Simulation summary

With optB88-vdW//r2SCAN+rVV10, we obtain for the reaction O-[C5H13O2Si]* + HfCl4 → O-HfCl3* + [C5H13O2Si]Cl at a full inhibitor layer of trimethoxy(propyl)silane (bound by Si(nPr)(OMe)3 + H* → SiC5H13O2* + CH4O; 2.8 per nm²), less one molecule per cell, on a-SiO2 slab with 4.1 surface OH per nm² (1.45 nm² cell) (remark: not checked against measurements; an unconfirmed saddle; one patch of a glass that a learned potential made; the slab has a lower form) an apparent barrier (transition state vs. separated reactants) of 0.82 eV and an energy barrier with respect to the adsorbed state of 2.15 eV.